- intermetallic CaMgIn (No. 139), Ag at the Mg position (Ag(Mg)), 1 of 10 replaced: DFT-r2SCAN unit cell dimension c 16.39 angstrom, mean dopant-site bond length (CN = 8) 2.980 angstrom, volumetric strain based on volume per atom -1.915 %
- hafnium palladium bismuth antimonide (Hf₃Pd₃BiSb₂) (No. 189): PET-OMat-S (machine-learned potential) compression modulus 119 GPa
- intermetallic IrRh₂Al₈ (No. 1), neutral vacant Al site (Va(Al)) (site 6 of 8), 33-atom cell, chemical potentials of the pure elements: mBEEF (remark: doubtful: it includes the strain energy of another functional's geometry) defect formation energy 1.6 eV
- Y₃RhPd₂In₂Sn (No. 38): OFR2 (remark: doubtful: it includes the strain energy of another functional's geometry) E_form -0.9 eV atom⁻¹